Computed values

Calculations on rhombohedral Hf2CuZn16 [R3m] with r2SCAN yield a mean Bader basin volume (Hf) of 16.6 Å³, a mean Bader basin volume (Cu) of 14.2 Å³ and a mean Bader basin volume (Zn) of 14.2 Å³.